monoclinic HfO2 (P21/c), W on Hf's site next to a vacancy of O, charge 0, spin 1, on the O site with 4 Hf at a mean 2.20 Å, about C1 symmetry, nucleus: O with 2 Hf at 2.04 to 2.10 Å and 1 W at 2.06 Å, 2.06 Å from the atom with the most spin by r2SCAN on HSE06 geometries -> quadrupole coupling eQVzz/h of ¹⁷O -2.51 MHz, net spin on the atom (in its Voronoi cell) 0.097 electrons